r²SCAN+U+rVV10 predicts that Mn2I3Cl (space group C2/m, No. 12) has an unsigned on-site spin magnetic moment (Mn, w/ SOC) of 4.50 μB. r²SCAN gives lithium osmium chloride (Li3OsCl8) (space group C222, No. 21) an unsigned on-site spin magnetic moment (Os, w/ SOC) of 1.51 μB. r²SCAN+rVV10 predicts that rubidium actinium neptunium sulfide (Rb3Ac3NpS8) (space group R-3m, No. 166) has an unsigned on-site spin magnetic moment (Np, w/ SOC) of 2.80 μB and a total ms (with SOC) of 2.87 μB per formula unit. r²SCAN gives the Ni-Pt compound Ni7Pt5 (space group P1, No. 1) an unsigned on-site spin magnetic moment (Ni, w/ SOC) of 0.93 μB, an unsigned on-site spin magnetic moment (Pt, w/ SOC) of 0.31 μB and a total ms (with SOC) of 7.50 μB per formula unit. r²SCAN predicts that the Rh-Pt-In compound RhPt3In (space group Cmcm, No. 63) has an unsigned on-site spin magnetic moment (Rh, w/ SOC) of 0.33 μB and an unsigned on-site spin magnetic moment (Pt, w/ SOC) of 0.07 μB. r²SCAN gives La4InSn3 (space group Pmm2) an unsigned on-site spin magnetic moment (La, w/ SOC) of 0.14 μB. r²SCAN+U predicts that magnesium tin vanadium fluoride (MgSnVF6) (space group P-31c, No. 163) has an unsigned on-site spin magnetic moment (V, w/ SOC) of 2.28 μB and a total ms (with SOC) of 3.00 μB per formula unit. r²SCAN gives the Hf-Rh-Ir-In compound HfRhIrIn (space group F-43m, No. 216) an unsigned on-site spin magnetic moment (Rh, w/ SOC) of 0.27 μB, an unsigned on-site spin magnetic moment (Ir, w/ SOC) of 0.15 μB and a total ms (with SOC) of 0.44 μB per formula unit. r²SCAN+rVV10 predicts that potassium manganese gold sulfide (K2MnAuS4) (space group Fddd, No. 70) has an unsigned on-site spin magnetic moment (Mn, w/ SOC) of 2.26 μB and a total ms (with SOC) of 2.02 μB per formula unit. r²SCAN+rVV10 gives thallium neptunium selenide (Tl4NpSe4) (space group C2/m, No. 12) an unsigned on-site spin magnetic moment (Np, w/ SOC) of 2.90 μB and a total ms (with SOC) of 2.88 μB per formula unit. r²SCAN gives the Mn-Ni-Pt compound MnNi2Pt9 (space group P4/mmm, No. 123) an unsigned on-site spin magnetic moment (Mn, w/ SOC) of 4.03 μB, an unsigned on-site spin magnetic moment (Ni, w/ SOC) of 0.95 μB, an unsigned on-site spin magnetic moment (Pt, w/ SOC) of 0.19 μB and a total ms (with SOC) of 7.50 μB per formula unit. r²SCAN gives Gd2SiO4Te (space group Pbcm, No. 57) an unsigned on-site spin magnetic moment (Gd, w/ SOC) of 6.88 μB. r²SCAN+U predicts that strontium manganese neptunium oxide (Sr2MnNpO6) (space group P21/c, No. 14) has an unsigned on-site spin magnetic moment (Mn, w/ SOC) of 4.10 μB, an unsigned on-site spin magnetic moment (Np, w/ SOC) of 1.20 μB and a total ms (with SOC) of 5.93 μB per formula unit. r²SCAN predicts that barium copper tin fluoride (Ba2CuSn2F14) (space group C2/c, No. 15) has an unsigned on-site spin magnetic moment (Cu, w/ SOC) of 0.74 μB and a total ms (with SOC) of 1.00 μB per formula unit. r²SCAN+rVV10 gives potassium scandium plutonium telluride (K2ScPuTe4) (space group P2/m, No. 10) an unsigned on-site spin magnetic moment (Pu, w/ SOC) of 4.77 μB. r²SCAN+U gives PbCu2(TeO3)2Cl2 (space group P21, No. 4) an unsigned on-site spin magnetic moment (Cu, w/ SOC) of 0.68 μB. r²SCAN+U predicts that UBrF2 (space group Cmcm) has an unsigned on-site spin magnetic moment (U, w/ SOC) of 2.47 μB and a total ms (with SOC) of 2.90 μB per formula unit. r²SCAN+U gives radium titanium tantalum oxide (Ra2TiTaO6) (space group I4/mmm, No. 139) an unsigned on-site spin magnetic moment (Ti, w/ SOC) of 0.69 μB. r²SCAN+rVV10 gives sodium neptunium iodide (Na2NpI6) (space group R-3, No. 148) an unsigned on-site spin magnetic moment (Np, w/ SOC) of 3.00 μB. r²SCAN+U gives RbTl2PuF6 (space group P21/c) an unsigned on-site spin magnetic moment (Pu, w/ SOC) of 4.23 μB and a total ms (with SOC) of 4.86 μB per formula unit. r²SCAN predicts that magnesium cobalt iridium germanide (Mg2CoIrGe2) (space group Ibam, No. 72) has an unsigned on-site spin magnetic moment (Co, w/ SOC) of 0.61 μB. r²SCAN predicts that Ba6Os2ON6 (space group R-3) has an unsigned on-site spin magnetic moment (Os, w/ SOC) of 0.37 μB, an unsigned on-site spin magnetic moment (N, w/ SOC) of 0.12 μB and a total ms (with SOC) of 1.95 μB per formula unit. r²SCAN gives the Co-Pt compound CoPt3 (space group C2/m, No. 12) an unsigned on-site spin magnetic moment (Co, w/ SOC) of 2.22 μB, an unsigned on-site spin magnetic moment (Pt, w/ SOC) of 0.28 μB and a total ms (with SOC) of 2.92 μB per formula unit. r²SCAN predicts that barium iridium osmium oxide (BaIrOsO6) (space group Imma, No. 74) has an unsigned on-site spin magnetic moment (Ir, w/ SOC) of 0.06 μB and an unsigned on-site spin magnetic moment (Os, w/ SOC) of 0.56 μB.